Computed values

Compound, Space group, Functional, Remark, Result
Gd₃CuSiS₇, "P6₃, No. 173", r2SCAN, -, avg. spin mag. moment per Gd (own + induced) 7 μ_B
ScTiGe, I4/mmm, r2SCAN, -, avg. spin mag. moment per Sc (own + induced) 0.45 μ_B; avg. spin mag. moment per Ti (own + induced) 1.16 μ_B
hexagonal Ba₃YIr₂O₉, -, r2SCAN, -, avg. spin mag. moment per Ir (own + induced) 0.40 μ_B
BaLa₂IrO₆(O₂), "P2/m, No. 10", r2SCAN, -, avg. spin mag. moment per Ir (own + induced) 2.78 μ_B
clinopyroxene NaCrGe₂O₆, -, r²SCAN+U, -, avg. spin mag. moment per Cr (own + induced) 3 μ_B
FrMnMo₂O₈, "C2/m, No. 12", r²SCAN+U, -, avg. spin mag. moment per Mn (own + induced) 4 μ_B
Tb₂Fe₂Si₂C, "C2/m, No. 12", r2SCAN, "With all its spins parallel, the crystal lies 43 meV per spin above this order in r2SCAN, which is far less than in the model. So its spins don't follow the model, and none of these values can be relied on", avg. spin mag. moment per Fe (own + induced) 1.37 μ_B
C₁₈H₁₄MnN₈O₄, "P1̄, No. 2", r²SCAN+rVV10, -, avg. spin mag. moment per Mn (own + induced) 5 μ_B
WCoSi, "Pnma, No. 62", r2SCAN, -, avg. spin mag. moment per Co (own + induced) 0.28 μ_B
CsCr(SO4)2, P-3, r²SCAN+U, -, avg. spin mag. moment per Cr (own + induced) 3 μ_B
RbEuSb, P4/nmm, r²SCAN+U, -, avg. spin mag. moment per Eu (own + induced) 6.96 μ_B
SrMnO₃, "C2/c, No. 15", r2SCAN, -, avg. spin mag. moment per Mn (own + induced) 2.82 μ_B
RaReF6, R-3m, r2SCAN, -, avg. spin mag. moment per Re (own + induced) 3 μ_B
Ba₂CuHgO₄, "P4/mmm, No. 123", r2SCAN, -, avg. spin mag. moment per Cu (own + induced) 0.58 μ_B
LiVF3, R3c, r²SCAN+U, -, avg. spin mag. moment per V (own + induced) 3 μ_B
Cs₅IrO₆, "C2/m, No. 12", r2SCAN, -, avg. spin mag. moment per Ir (own + induced) 1.98 μ_B
RbNaFe₂I₈, "P3̄, No. 147", r²SCAN+U+rVV10, -, avg. spin mag. moment per Fe (own + induced) 5 μ_B
V2FeB2, Immm, r2SCAN, -, avg. spin mag. moment per Fe (own + induced) 1.97 μ_B
CrTa₂O₆, "P4₂/mnm, No. 136", r2SCAN, -, avg. spin mag. moment per Cr (own + induced) 3.99 μ_B
CsTlCuCl4, P21/m, r²SCAN+U+rVV10, -, avg. spin mag. moment per Cu (own + induced) 1 μ_B
Na2RuTeO6, R3, r2SCAN, -, avg. spin mag. moment per Ru (own + induced) 2 μ_B
PdZrF₆, "Fm3̄m, No. 225", r2SCAN, -, avg. spin mag. moment per Pd (own + induced) 2 μ_B
Ba₃BiRh₂O₉, "P3̄m1, No. 164", r2SCAN, -, avg. spin mag. moment per Rh (own + induced) 1.49 μ_B
Ag₂MnGeS₄, "I4̄2m, No. 121", r2SCAN, -, avg. spin mag. moment per Mn (own + induced) 5 μ_B